Simulation summary

* YPt₅Al₂ (No. 139): r²SCAN median phonon energy weighted by contribution to the resistivity at 77 K 11 meV